DFT results

ThMn2Ge2 (I4/mmm, No. 139); r²SCAN; mass density: 8.58 g cm⁻³; energy above the convex hull of competing phases: -126 meV/atom; cohesive energy of the solid: 4.63 eV/atom; N(EF): 0.26 per eV per atom
Ba2Al2GeSi (Pmm2); r²SCAN; mass density: 4.22 g cm⁻³; energy above the convex hull of competing phases: 2 meV/atom; cohesive energy of the solid: 3.82 eV/atom; N(EF): 0.47 per eV per atom
SnS8F2 (P1, No. 1); r²SCAN; mass density: 2.49 g cm⁻³; energy above the convex hull of competing phases: 95 meV/atom; cohesive energy of the solid: 3.19 eV/atom
Tl2GeI4 (Pbca, No. 61); r2SCAN+rVV10; mass density: 5.82 g cm⁻³; energy above the convex hull of competing phases: 54 meV/atom; cohesive energy of the solid: 2.58 eV/atom